Calculated properties

W(110), with half a layer of O in threefold hollows (2×1), HfCl4 adsorbed on a full inhibitor layer of (dimethylamino)trimethylsilane (bound by SiMe3(NMe2) → SiC3H9* + C2H6N*; 1.2 per nm²), 1.70 nm² cell
functional: r2SCAN+rVV10
nearest-neighbor distance from the molecule's Hf to surface W: 3.17 Å
nearest-neighbor distance from the molecule's Hf to surface O: 2.11 Å
z-position of the precursor Hf relative to the top heavy atom of the undisturbed layer: -1.0 Å
net molecular charge in the adsorbed state (Bader partitioning): -0.10 e